First-principles data

According to revTPSS, Ga4Sb3As7 (space group R3) (on the lattice of Ga4Al3As7) has a mean density of states in a window of roughly ±0.4 eV centred on E_F of 0.366 states/eV per atom. At the r²SCAN level, TaNb11 (space group Cmmm, #65) (under 9 GPa) shows a mean density of states in a window of roughly ±0.4 eV centred on E_F of 1.308 states/eV per atom.